Computed values

HISS run on Si vacancy near the interface of SiO2 on 4H-SiC(11-20), 2.2 Å into the 4H-SiC from interface 2, at a site bonded to 4 C (remark: one site in one model; shallow levels aren't counted; the defect moves or rebonds away from this site; includes a wider rearrangement of the stack) finished: stable charge state q at E_F = E_V (4H-SiC) = 2 e, stable charge state at the CBM of 4H-SiC = -1 e